First-principles data

At the r2SCAN with HSE06 band edges level, Li on the Mg site (Li_Mg) in CsMgH₃ (R3̄m) (6c lattice site at (0, 0, 0.38) in reduced coordinates) shows a transition level (+/−) above E_v of 2.02 eV and a transition level (+/−) below E_c of 1.65 eV.
At the r2SCAN with HSE06 band edges level, O vacancy in Sr2Zr7O16 (R-3) (site 6c at 0 0 0.43, in the growth that favours it most) (remark: further charges may be stable) shows a ΔE_f(q = +2) with the Fermi energy at the VBM of -7.58 eV, a ΔE_f(q = +1) with the Fermi energy at the VBM of -3.35 eV and a ΔE_f(q = 0) with the Fermi energy at the VBM of 0.68 eV.